DFT results

Task: estimate the r²SCAN-L result for tetragonal ordered ZrIn0.5Al0.5 (P4/mmm) (remark: doubtful: the average over energy may be far from the value at the Fermi level itself, and can even change the other way).
Answer: mean density of states in a window of roughly ±0.4 eV centred on EF 0.661 states/eV per atom

Q: What does HSEsol give for Ti3AlC (Cmcm)?
A: The mean density of states in a window of roughly ±0.4 eV centred on EF is 0.469 states/eV per atom.